DFT results

HSE06 gives near-interface V_O, a-Al$_{2}$O$_{3}$ on bixbyite In$_{2}$O$_{3}$(001) (z = 4.0 Å into a-Al$_{2}$O$_{3}$ (z = 0 at interface 1), bonding neighbors: 3 Al) (remark: one site in one model; one charge is only metastable; this method missed its lab check; includes rebonding) a vertical level above valence band of bixbyite In2O3 (charge 0 to +1) of 1.45 eV, a relaxation energy after the vertical transition (charge 0 to +1) of 1.61 eV and a mass-weighted displacement ΔQ between the charge states (+1/0) of 3.5 amu^½ Å.